{"formula": "AcScO3", "sg": "R-3c", "case": "neutral V_Ac, 40-atom cell, from the pure elements", "xc": "HSE06", "remark": "doubtful: it includes the strain energy of another functional's geometry", "defect formation energy [eV]": 14.31}
{"formula": "MgRh4Zn2Ge", "sg": "P4/mmm", "case": "neutral Zn_Rh, 32-atom cell, from the pure elements", "xc": "PET-OMat-S (machine-learned potential)", "defect formation energy [eV]": 0.93}
{"formula": "ordered W0.125Mo0.875", "sg": "P4/mmm", "case": "neutral V_Mo (site 1 of 4), 32-atom cell, W-rich", "xc": "r2SCAN", "remark": "doubtful", "defect formation energy [eV]": 3.06}
{"formula": "TaVMoRu", "sg": "P4mm", "case": "neutral antisite vanadium on the ruthenium sublattice, 32-atom cell, from the pure elements", "xc": "r2SCAN", "defect formation energy [eV]": 0.67}